First-principles data

## Co2Ni3Cu (space group P4/mmm)
DFT-r2SCAN results
formation enthalpy: 0.01 eV/atom

## C4H4BaO6 (barium tartrate) (space group P212121)
r²SCAN+rVV10 results
formation enthalpy: -1.27 eV/atom